{"formula": "AlHgS2", "sg": "#12", "xc": "r2SCAN meta-GGA", "electronic contribution to the dielectric constant from r2SCAN": 5.89}